{"formula": "Al2GaYN4", "sg": "C2/m, No. 12", "case": "-0.5% uniaxial deformation along [100]", "xc": "r²SCAN", "volume per atom [Å³ per atom]": 10}